Computed values

compound  space group  method  remark  energy of mixing from HfSiS4 and TiSiS4 in the I41/amd structure [meV/atom]
HfTiSi<sub>2</sub>S<sub>8</sub>  I-4m2, No. 119  r²SCAN0  doubtful: it includes the strain energy of another functional's geometry  7.873